| Compound | Case | Functional | ¹⁷O isotropic hyperfine coupling constant [MHz] | Anisotropic part b of the ¹⁷O hyperfine interaction (A∥ = a_iso + 2b) [MHz] | ¹⁷O NQCC [MHz] | net unpaired spin inside the atomic Voronoi polyhedron [electrons] |
|---|---|---|---|---|---|---|
| monoclinic O2Zr | Pd-for-Zr substitution, charge -3, spin 1/2, about C1 symmetry, nucleus: O with 4 Zr at 2.10 to 2.31 Å, 4.59 Å from the atom with the most spin | PBEsol on HSE06 geometries | -3.69 | -1.18 | -0.72 | 0.008 |